Simulation summary

## AlInGaAsP2 (C2221)
DFT-PBEsol results
remark: doubtful
average high-frequency dielectric constant: 10.74
long-wavelength index of refraction (isotropic average): 3.277

## Sc3In2GaN6 (P3m1), +2.25% shear strain between [1-100] and [0001]
DFT-PBEsol results
remark: doubtful
average high-frequency dielectric constant: 6.894
long-wavelength index of refraction (isotropic average): 2.626

## Na2MgZrSe4 (P2/m, #10)
DFT-PBEsol results
remark: doubtful
average high-frequency dielectric constant: 8.129
long-wavelength index of refraction (isotropic average): 2.851

## Ba2Sb2O2Te3 (C2/m, #12)
DFT-PBEsol results
remark: doubtful
average high-frequency dielectric constant: 14.70
long-wavelength index of refraction (isotropic average): 3.835

## Cu2ZnI4 (P-42m)
DFT-r2SCAN results
average high-frequency dielectric constant: 5.073
long-wavelength index of refraction (isotropic average): 2.252

## scheelite LaNbO4
r2SCAN+D3(BJ) results
average high-frequency dielectric constant: 4.328
long-wavelength index of refraction (isotropic average): 2.080
extraordinary minus ordinary refractive index: -0.049
observed: LaNbO4 (C2/c): refractive index = 2.087 (at 589 nm, least principal value)

## SrO3 (Aea2)
DFT (LDA) results
average high-frequency dielectric constant: 3.114
long-wavelength index of refraction (isotropic average): 1.765

## AlGaS3 (Cc, #9)
r2SCAN+D3(BJ)-ATM results
average high-frequency dielectric constant: 4.978
long-wavelength index of refraction (isotropic average): 2.231

## Ag2VPO6 (C2/m, #12), under 2 GPa pressure
r2SCAN+D3(BJ)-ATM results
average high-frequency dielectric constant: 4.694
long-wavelength index of refraction (isotropic average): 2.167

## Na4BaP2 (R-3m, #166)
DFT-PBEsol results
remark: doubtful
average high-frequency dielectric constant: 8.492
long-wavelength index of refraction (isotropic average): 2.914

## AgHfNbO5 (C2/c, #15)
HLE16 results
average high-frequency dielectric constant: 3.773
long-wavelength index of refraction (isotropic average): 1.942

## AgSbSe2 (Pnma, #62)
DFT-PBEsol results
remark: doubtful
average high-frequency dielectric constant: 15.58
long-wavelength index of refraction (isotropic average): 3.947